formula, space group, case, functional, remark, result
PtPd₂Au intermetallic, P4/mmm, +2% (001) biaxial strain, HSE12s+SOC, -, cell volume per atom 15.6 Å3/atom
Ag3CuAl6, P3m1, -, EAM (force field), without LO-TO splitting, maximum zone-center phonon frequency (no LO-TO splitting) 283 cm⁻¹
barium silver gold antimonide Ba₂AgAu₄Sb₃, P-4m2, under uniaxial strain of +0.75% in the [110] direction, HSE, -, electronic DOS in a window of about ±0.2 eV centered on the Fermi energy 0.226 states/eV per atom
C6H12O6Re2S2, P-1, at 8 GPa, rVV10, -, calculated lowest direct bandgap 1.217 eV
MgGe2, R-3m, -, GGA-PBEsol, -, a-axis lattice constant 3.908 angstrom; lattice parameter c 14.02 angstrom; D_calc 4.555 g/cc; mean nearest-neighbor separation 2.648 angstrom; minimum Mg–neighbor distance d_min 2.855 angstrom
Pd3Ni13, P-6m2, at 2.5 GPa, SOGGA, -, calculated bandgap 0.00 eV
BaMg₂LaFe intermetallic, P4/mmm, -1% (001) biaxial strain, TM, -, electronic DOS in a window of about ±0.2 eV centered on the Fermi energy 0.894 states/eV per atom; E_strain 1.157 meV atom⁻¹; direction-averaged in-plane stress σ_ip (positive for tension) -0.735 GPa
Co₇Sn intermetallic, Fm-3m, -, r²SCAN, -, magnetic moment per atom 1.47 μB/atom
Al₁₀Pt₂WMoNb₂, Fmm2, at 5 gigapascals, GGA-PBEsol, -, electronic DOS in a window of about ±0.4 eV centered on the Fermi energy 0.434 states/eV per atom
magnesium mercury zinc telluride Mg₂HgZnTe₄, P3m1, -, HSE, -, cell volume per atom 33.0 Å3/atom
MgErIr₄ intermetallic, F-43m, -, HSE, -, magnetic moment per atom 0.45 μB/atom
Sr₃LiPd₃ intermetallic, Cmcm, +3.6% [010]/[100] shear strain, r²SCAN, -, electronic DOS in a window of about ±0.4 eV centered on the Fermi energy 0.405 states/eV per atom; E_strain 2.315 meV atom⁻¹; τ 0.813 GPa